Calculated properties

According to r²SCAN, oxygen vacancy near the a-Al2O3/a-SiO2 interface (distance to interface 1 = 2.6 Å, in a-Al2O3, Al coordination number 3) (remark: one site in one model; not converged with the cell's size; the same calculation in HSE06 missed its lab check) has a U_eff (q = -1) of -0.91 eV.

According to r²SCAN, N on O's site in amorphous In-Ga-Zn oxide (In:Ga:Zn = 1:2:1) (at an O site originally bonded to Ga at 1.82 Å, Ga at 1.85 Å, Ga at 2.09 Å) (remark: a learned potential made the glass; not checked against measurements, and a related check on crystals missed; a single hole may be bound too weakly; one site in one model; includes a lasting rearrangement of the glass) has an effective correlation energy U_eff of -0.43 eV.